{"formula": "magnesium oxide", "sg": "#225", "case": "complex of titanium incorporated on the magnesium sublattice and a vacant oxygen site, charge -1, spin 3/2, about C4v symmetry, nucleus: Mg with 5 O at 2.12 to 2.13 Å, 3.92 Å from the atom with the most spin", "xc": "DD-PBE0 on HSE06 geometries", "e²qQ/h for ²⁵Mg [MHz]": 0.21, "Voronoi spin population of the atom [electrons]": -0.048}